Computed values

crystal, symmetry, system, theory, result
MoBi₈Sb₃S₁₆Br₄, P-1, -, r²SCAN+rVV10, mean atomic volume 24.2 A^3/atom
CuBaP, P6₃/mmc, (11-24) facet, DFT-r2SCAN, specific surface energy 0.69 J m⁻²